Simulation summary

Task: estimate the r²SCAN result for the (1 1 1) face of La12Ni6Zn [#204] (non-spin-polarized).
Answer: work function 2.88 eV

Q: What does PBEsol give for the (110) surface of Li2PtIn [F-43m]?
A: The work function is 3.94 eV.

Q: What does Boltzmann equation in r2SCAN give for Ba4Bi2O [I4mm]?
A: The share of the lattice thermal conductivity that is tunnelling between modes at 300 K by the Boltzmann equation in r2SCAN is 8.52 %, the ratio of the best direction's lattice thermal conductivity to the worst's at 300 K by the Boltzmann equation in r2SCAN is 2.08, the lattice thermal conductivity in its worst direction at 300 K by the Boltzmann equation in r2SCAN is 0.71 W/(m K), the mean width of the phonons, as a share of their frequency, at 300 K by the Boltzmann equation in r2SCAN is 3.71 % and the mean lattice thermal conductivity in r2SCAN at 300 K is 1.22 W/(m K).

Task: estimate the Eliashberg theory (on r2SCAN's linear response, with PBEsol's spin-orbit correction) result for Ti4TaC4 [#12] (spin-orbit: if heavy).
Answer: superconducting temperature by isotropic Eliashberg theory 0.0 K, superconducting temperature by anisotropic Eliashberg theory in r2SCAN, with any correction for spin-orbit coupling 0.0 K, electron-phonon coupling λ 0.23, logarithmic mean energy of the phonons that couple in r2SCAN, with any correction for spin-orbit coupling 40.4 meV, Sommerfeld coefficient γ in r2SCAN, with any correction for spin-orbit coupling 8.03 mJ/(mol K²) and product of λ and the phonons' mean square energy in r2SCAN, with any correction for spin-orbit coupling 605 meV²

Q: What does r2SCAN, for the best-conducting or the mean polarisation give for alpha-Co3Sn2 (remark: above a zero of ε1 at 2.86 eV that is too damped to count)?
A: The energy of the lowest plasmon for the best-conducting or the mean polarisation is 15.61 eV.

Task: estimate the Boltzmann equation in the hybrid HSE06 result for ScMo2O6 [P21].
Answer: share of the lattice thermal conductivity that is tunnelling between modes in HSE06 at 300 K 6.57 % and mean width of the phonons, as a share of their frequency, in HSE06 at 300 K 1.9 %

Q: What does r2SCAN+U, quasi-harmonic to first order give for EuCu3O4 [#223]?
A: The mean linear thermal expansion at 300 K by r2SCAN+U is 9.6 10⁻⁶/K, the mean linear thermal expansion from 300 to 1000 K by r2SCAN+U is 11.0 10⁻⁶/K, the mean Grüneisen parameter at 300 K by r2SCAN+U is 1.48 and the thermal pressure coefficient at 300 K by r2SCAN+U is 4.61 MPa/K.

Task: estimate the r²SCAN result for Pd8GaSn2 [#123].
Answer: net moment 0.00 μB/atom